{"formula": "Pt2GeSi", "case": "(100) film, about 7 Å thick (on the ordered crystal's own axes), with Pd for the outermost Ge", "xc": "PBEsol", "E_vac − EF [eV]": 4.9}